Calculated properties

| crystal | symmetry | case | functional | isotropic ¹³C hyperfine coupling constant [MHz] | dipolar ¹³C hyperfine coupling constant T (A∥ = a_iso + 2T) [MHz] | Voronoi spin population of the atom [electrons] |
|---|---|---|---|---|---|---|
| C | Fd-3m | Nb on C's site, charge -1, spin 1, about Td symmetry, nucleus: C with 4 C at 1.52 to 1.55 Å, 3.94 Å from the atom with the most spin, mean of 12 alike | PBEsol on HSE06 geometries | 0.72 | 0.44 | 0.005 |
| 3C-SiC | F-43m | Ag on Si's site, 3C polytype, charge +1, spin 1, about C3v symmetry, nucleus: C with 4 Si at 1.89 Å, 2.92 Å from the atom with the most spin, mean of 3 alike | DD-PBE0 on HSE06 geometries | 4.10 | 1.68 | 0.029 |